r2SCAN meta-GGA predicts that near-interfacial V_O defect with one F atom added, a-SiO2 on a-InGaZnO4 (in the amorphous SiO2, 5.6 Å away from interface 1) (remark: one site in one model; shallow levels aren't counted) has a charge state stable throughout the band gap of amorphous InGaZnO4 of 1 e.